Calculated properties

GaAl2N3 (space group P-3m1), neutral N interstitial, 24-atom cell, from the pure elements | MS2 (remark: doubtful: it includes the strain energy of another functional's geometry) | formation energy 5.7 eV
CsCl-type IrGa (space group Pm-3m), neutral Ga-on-Ir antisite, 32-atom cell, Ir-rich | PBEsol (remark: doubtful) | formation energy 2.8 eV
ordered Mg0.75Zn0.25S (space group Cmmm), neutral S vacancy (next to 4 Mg and 2 Zn), 32-atom host supercell, chemical potentials taken from the elemental phases | PBE (remark: doubtful: it includes the strain energy of another functional's geometry) | formation energy 3.1 eV
NbMo3S5Se3 (space group P3m1), neutral Se-on-S antisite (site 3 of 5), 36-atom cell, from the pure elements | PET-MAD-S 1.6 (machine-learned potential) (remark: doubtful: it includes the strain energy of another functional's geometry) | formation energy 0.6 eV
Al2YLaO6 (space group R32), neutral La-on-Y antisite defect, 40-atom host supercell, chemical potentials taken from the elemental phases | PBE | formation energy -0.1 eV
Ge4SSe7 (space group C2), neutral Ge vacancy (next to 4 Se), 36-atom cell, from the pure elements | PET-MAD-S 1.6 (machine-learned potential) | formation energy 2.6 eV
β-Si3N4 (space group P63/m), neutral Si vacancy, 28-atom cell, Si-rich | PBEsol (remark: doubtful: it includes the strain energy of another functional's geometry) | formation energy 11.8 eV
Al2Ga4InSb7 (space group Cm), neutral Ga-on-Al antisite defect (site 1 of 2), 42-atom host supercell, chemical potentials taken from the elemental phases | TPSS (remark: doubtful: it includes the strain energy of another functional's geometry) | formation energy 0.0 eV
Ru3Re (space group P6_3/mmc), neutral Ru vacancy, 24-atom cell, Re-rich growth conditions | PBEsol | formation energy 3.2 eV
GeSi2O6 (space group C2), neutral Li at an interstitial site, 36-atom host supercell, chemical potentials taken from the elemental phases | r2SCAN | formation energy 0.3 eV
ε-dititanium nitride (space group P4_2/mnm), neutral Ti vacancy, 24-atom cell, Ti-rich growth conditions | SevenNet-0 (machine-learned potential) | formation energy 3.4 eV
ordered PtS1.5Te0.5 (space group P3m1), neutral S-on-Te antisite defect, 24-atom host supercell, chemical potentials taken from the elemental phases | PBE+D3(BJ) | formation energy -0.5 eV
ordered Sn0.5Ge0.5O2 (space group Cmmm), neutral Sn vacancy, 24-atom host supercell, chemical potentials taken from the elemental phases | PBE (remark: doubtful: it includes the strain energy of another functional's geometry) | formation energy 10.5 eV
ordered MoSe1.75Te0.25 (space group P3m1), neutral Te-on-Se antisite defect (site 1 of 7), 36-atom host supercell, chemical potentials taken from the elemental phases | vdW-DF-C09 (remark: doubtful: it includes the strain energy of another functional's geometry) | formation energy 0.9 eV
A-type yttrium sesquioxide (space group P-3m1), neutral O vacancy (6-fold site), 30-atom cell, Y-rich growth conditions | PBE (remark: doubtful: it includes the strain energy of another functional's geometry) | formation energy 0.4 eV
K2PtCl6-type WRb2Cl6, neutral interstitial W, 36-atom host supercell, chemical potentials taken from the elemental phases | r2SCAN | formation energy 3.6 eV
ordered GaAs0.75P0.25 (space group Cm), neutral P-on-As antisite defect (site 3 of 3), 32-atom host supercell, chemical potentials taken from the elemental phases | r²SCAN+D3(BJ) (remark: doubtful: it includes the strain energy of another functional's geometry) | formation energy -0.1 eV
Sn3WS8 (space group R-3m), neutral H at an interstitial site, 24-atom host supercell, chemical potentials taken from the elemental phases | PBE | formation energy -0.4 eV
NbSF2 (space group P4/mmm), neutral S vacancy, 32-atom host supercell, chemical potentials taken from the elemental phases | PET-MAD-S 1.6 (machine-learned potential) | formation energy 2.6 eV
Al2Ga3InN6 (space group P3m1), neutral Ga vacancy (site 2 of 3), 36-atom host supercell, chemical potentials taken from the elemental phases | WC (remark: doubtful: it includes the strain energy of another functional's geometry) | formation energy 7.3 eV
InGaS2 (space group R3m), neutral S vacancy (next to 3 In), 28-atom cell, from the pure elements | MACE-MPA-0 (machine-learned potential) (remark: doubtful: it includes the strain energy of another functional's geometry) | formation energy 1.5 eV
ZnPbO2 (space group P4/nmm), neutral Zn vacancy, 32-atom host supercell, chemical potentials taken from the elemental phases | TPSS (remark: doubtful: it includes the strain energy of another functional's geometry) | formation energy 2.9 eV
zinc-blende cadmium(II) selenide, neutral Se vacancy, 32-atom cell, Se-rich growth conditions | PBEsol | formation energy 3.0 eV
IrCu2Al3 (space group Cmmm), neutral Al vacancy (8-fold site), 24-atom cell, from the pure elements | PBEsol | formation energy 1.5 eV
ordered Sn0.5Ge0.5S0.25Se0.75 (space group Pm), neutral Ge vacancy (site 2 of 4), 32-atom host supercell, chemical potentials taken from the elemental phases | SCAN (remark: doubtful: it includes the strain energy of another functional's geometry) | formation energy 1.3 eV
Cd2CaAs2 (space group P-3m1), neutral Cd-on-As antisite defect, 30-atom host supercell, chemical potentials taken from the elemental phases | LDA (remark: doubtful: it includes the strain energy of another functional's geometry) | formation energy 2.5 eV
ordered Sn0.375Si0.125Ge0.5 (space group P3m1), neutral Ge vacancy (site 2 of 4), 32-atom host supercell, chemical potentials taken from the elemental phases | r²SCAN+rVV10 (remark: doubtful: it includes the strain energy of another functional's geometry) | formation energy 2.0 eV
SnAl2Ga2O8 (space group C2/m), neutral O vacancy (site 3 of 4), 39-atom host supercell, chemical potentials taken from the elemental phases | BLYP+D3(BJ) (remark: doubtful: it includes the strain energy of another functional's geometry) | formation energy 6.1 eV
MoSiC2 (space group P63mc), neutral Mo vacancy, 32-atom cell, from the pure elements | PBEsol (remark: doubtful: it includes the strain energy of another functional's geometry) | formation energy 2.7 eV
ordered Ge2Sn0.5Si0.5N4 (space group P1), neutral N vacancy (site 2 of 8), 28-atom host supercell, chemical potentials taken from the elemental phases | SevenNet-l3i5+D3(BJ) (machine-learned potential) | formation energy 2.1 eV
ferroelectric lithium metaniobate, neutral interstitial O, 40-atom host supercell, chemical potentials taken from the elemental phases | revPBE (remark: doubtful: it includes the strain energy of another functional's geometry) | formation energy 2.3 eV
FeB-type titanium monosilicide (space group Pnma), neutral H at an interstitial site, 32-atom cell, Si-rich growth conditions | r2SCAN | formation energy 0.2 eV